Simulation summary

rutile hafnium(IV) oxide (space group P42/mnm), uniaxial ε_[110] = +3%, ε_⊥ = 0 by GW (G0W0@LDA) → theoretical band gap E_g 5.75 eV [experimental value: HfO2 (phase not stated): band gap = 6.0 eV (gate dielectric)]
CdSnS2 (space group P-6m2) by rev-vdW-DF2 → volume 30.5 Å3/atom